Calculated properties

1. Fe5Co7Pt2 [C2/m], neutral Co-on-Fe antisite (next to 8 Co), 28-atom cell: DFT-r2SCAN density of states within about 0.4 eV of the Fermi level 0.635 states/eV per atom, spin polarisation near the Fermi level -58.30 %, net spin moment of the cell 56.21 μB, largest spin moment on one atom 3.083 μB
2. AlGa5N4As2 [Cm], neutral V_Ga (site 3 of 5), supercell size: 36 atoms, reference: pure elements: DFT-PBEsol defect formation energy 2.50 eV